GGA-PBEsol predicts that the band of the O-H stretch of weakly hydrogen-bonded OH bonded to Si (one mode per cell) at the reacting site before the step O-HfCl3* + iPrOH → O-HfCl2(OiPr)* + HCl (earlier: HfCl4 binds at O-H and loses Cl as HCl) on OH-terminated α-cristobalite SiO2(101) with 4.9 single Si-OH groups per nm² (cell area 1.6 nm²) (remark: such values missed their lab check in r2SCAN+rVV10) has a harmonic normal-mode frequency of 3611 cm^-1.